Simulation summary

[GGA-PBEsol] Si(100)-(2×1), with one NH2 and one H on each dimer, and every NH2 on the same side of the row, band of the Si-N stretch of NH2 bonded to Si (4 modes per cell) at the reacting site before the step N-H* + MoO2Cl2 → N-MoO2Cl* + HCl, 1.2 nm² cell (remark: not checked against measurements): IR intensity per cell with the field normal to the surface = 41 km/mol
[GGA-PBEsol] α-cristobalite SiO2(101) surface with 4.9 single silanol groups per nm², band of the bend of OH bonded to Si (mixed with the Si-O stretch of OH bonded to Si; motion of the slab's own bonds; the lower in wavenumber of 2 such; one mode per cell) at the reacting site before the step Hf-O-H* + ZnEt2 → Hf-O-ZnEt* + C2H6 (earlier: HfCl4 binds at O-H and loses Cl as HCl, then H2O replaces the grafted group's Cl with OH, releasing HCl (three times)), cell covering 1.6 square nanometres (remark: not checked against measurements): IR intensity per cell with the field normal to the surface = 80 km/mol